First-principles data

Compound	Space group	System	Method	Remark	Work function [eV]
RhPtNiGa	F-43m	(110) surface, 8.4 Å film	DFT (r2SCAN)	doubtful	4.83
cubic ScIrCoGa (110) surface	F-43m	thickness t = 10.7 Å	DFT-PBEsol	-	4.24
hexagonal YScIr (10-10) surface	P-62m	thickness t = 18.3 Å	vdW-DF-C09	-	2.29
tetragonal VIr3In2 (110) surface	P4/mmm	thickness t = 8.2 Å	DFT-PBEsol	-	4.68
tetragonal Y2ZrP3 (100) surface	I4/mmm	thickness t = 9.7 Å	HSEsol+SOC	-	3.65
Ca4PtAu	-	(101) film, ~12 Å thick ({111} of the parent cubic lattice)	hybrid DFT (HSE06)	-	2.79
hexagonal HfTe (11-20) surface	P-6m2	thickness t = 11.1 Å	r²SCAN+SOC	-	3.56
VCo8	I4/mmm	(110) surface, 5.2 Å film	DFT-PBEsol	doubtful	4.81
hexagonal TaMo2C (11-20) surface	P6_3/mmc	thickness t = 6.0 Å	DFT-PBEsol	doubtful: the cells may differ in a second way, such as a distortion that only some of them made, so their differences needn't come from the stated change	3.88
cubic MgScRhPt (110) surface	F-43m	thickness t = 8.9 Å	DFT (r2SCAN)	-	4.16
tetragonal Ca5Zn4Ga (101) surface	P4/mmm	thickness t = 14.2 Å	vdW-DF	-	2.20
trigonal Hf2TaC2N (11-20) surface	P3m1	thickness t = 8.0 Å	HSE12s	-	3.23
CaRuIrSi2	I-4m2	(100) surface, 8.2 Å film	DFT-PBEsol	-	4.38
orthorhombic TaRhGe (010) surface	Pnma	thickness t = 5.7 Å	DFT (r2SCAN)	-	4.72
Zr2AlSi2	Immm	(100) surface, 5.8 Å film	hybrid DFT (HSE06)	-	4.28
YAg2In	Fm-3m	(110) surface, 4.9 Å film	hybrid DFT (HSE06)	-	3.65